First-principles data

DFT (r2SCAN) gives NaLi4Cu3O12 (C2/m) a mass density of 3.72 g cm⁻³ and an E_coh per atom of 3.61 eV/atom.
r2SCAN+U+rVV10 predicts that NiHPO4·3H2O (P1) has a heat of formation of -1.4 eV/atom.
DFT (r2SCAN) predicts that U4W2Co9B4 (P6/mmm) has a heat of formation of -0.2 eV/atom.
r2SCAN+U+rVV10 gives Cl6CuMnRb2 (Cmcm) a magnetization M of 0.4 μB per atom.
DFT (PBE) predicts that B6GdV2 (Immm) has a magnetization M of 0.7 μB per atom.
r2SCAN+rVV10 predicts that AsI3Zn3 (Pm) has a magnetization M of 0.0 μB per atom.
DFT (r2SCAN) predicts that Ni2SiTa4Ti2 (I4/mcm) has a magnetization M of 0.0 μB per atom.
DFT (r2SCAN) predicts that CrGeRh2 (I4/mmm) has a mass density of 10.09 g cm⁻³, an E_compound − E_competing phases of -83 meV atom⁻¹, an E_coh per atom of 5.01 eV/atom and a total DOS at the Fermi energy of 0.37 per eV per atom.